Simulation summary

monoclinic Ce$_{2}$NI$_{3}$ [C2/m, no. 12]
functional: HSE06
computed least direct gap: 1.60 eV

rhombohedral LaNiPdZn [R3m, no. 160]
functional: r2SCAN
quadrupole coupling size (Ni): 13.7 MHz
highest NQR line (Ni): 6.84 MHz
field gradient Vzz (Pd): 11.3 ×10²¹ V/m²
field gradient's asymmetry (Pd): 0.00
quadrupole coupling size (Pd): 181 MHz
highest NQR line (Pd): 54.2 MHz

tetragonal Hf$_{2}$NbZn$_{3}$ [P4/mmm, no. 123]
functional: r2SCAN
states at the Fermi level: 0.30 per eV per atom

hexagonal Zr$_{6}$PtSb$_{2}$ [P$\bar{6}$2m, no. 189]
functional: r2SCAN
mean Bader charge (Zr): 1.07 e
mean Bader charge (Pt): -2.69 e
mean Bader charge (Sb): -1.88 e

tetragonal BaInBi$_{2}$ [P4/mmm, no. 123]
functional: r2SCAN+rVV10
remark: metallic, and in good metals electrons carry most of the heat
bulk over shear modulus: 1.88
longitudinal sound speed: 2.81 km/s
transverse sound speed: 1.57 km/s
mean sound speed: 1.74 km/s
Debye temperature: 163 K
minimum lattice thermal conductivity: 0.32 W/(m K)

orthorhombic CaReO$_{4}$ [Pbcn, no. 60]
functional: r2SCAN
effective density of valence states at 300 K: 3.3e+20 per cm³
distance to the next valence band of its spin: 0.00 eV
distance to the valence top of the other spin: 2.99 eV

Ba2AgSn7 [P-4m2]
functional: r2SCAN
reflectance (450 nm): 59 %
reflectance (550 nm): 60 %
reflectance (633 nm): 62 %
reflectance (650 nm): 62 %

monoclinic Fe$_{3}$Co$_{2}$Pt$_{4}$ [C2/m, no. 12]
functional: r2SCAN
nearest neighbours (Fe–Co): 2.58 Å
nearest neighbours (Fe–Pt): 2.59 Å

orthorhombic PtOF$_{2}$ [Pca2$_{1}$, no. 29]
functional: r2SCAN+rVV10
remark: elastically unstable
density: 9.15 g/cm³

Ag2SnTe3 [Imm2]
functional: r2SCAN+rVV10
mean Bader charge (Ag): 0.13 e
mean Bader charge (Sn): 0.78 e
mean Bader charge (Te): -0.35 e

trigonal CsTbCdCl$_{6}$ [P312, no. 149]
functional: r2SCAN+rVV10
nearest neighbours (Cd–Cl): 2.63 Å
nearest neighbours (Tb–Cl): 2.65 Å
nearest neighbours (Cs–Cl): 3.43 Å

monoclinic CuNiCoO$_{4}$ [C2/m, no. 12]
functional: r2SCAN+U
plasma frequency: 1.70 eV
rms Fermi velocity: 2.38 ×10⁵ m/s
resistivity times mean free path: 41.6 ×10⁻¹⁶ Ω m²
lowest plasma frequency: 1.30 eV
highest plasma frequency: 1.90 eV
resistivity times mean free path along best axis: 34.1 ×10⁻¹⁶ Ω m²

LaCu4Al6 [P-6m2]
functional: r2SCAN
states at the Fermi level: 0.25 per eV per atom

orthorhombic C$_{3}$H$_{6}$KO$_{7}$P [P2$_{1}$2$_{1}$2$_{1}$, no. 19]
functional: r2SCAN+rVV10
hole mass (along a): 5.4 m_e

monoclinic Cs$_{6}$Ho$_{21}$S$_{34}$Cl [C2/m, no. 12]
functional: r2SCAN+rVV10
nearest neighbours (Ho–S): 2.60 Å
nearest neighbours (Cs–Cl): 3.37 Å

monoclinic Na$_{5}$AgO$_{4}$ [C2/m, no. 12]
functional: r2SCAN
nearest neighbours (Ag–O): 2.04 Å
nearest neighbours (Na–O): 2.26 Å